[r2SCAN, at 0 K, by one route] CdBeS2 in I-42d: spontaneous polarisation = 0 μC/cm²
[r2SCAN, at 0 K, by one route] NaCaYMoO₆ in No. 4: spontaneous polarisation = 24.3 μC/cm²
[r2SCAN, at 0 K, by one route] CdBeSe₂ in No. 122: spontaneous polarisation = 0 μC/cm²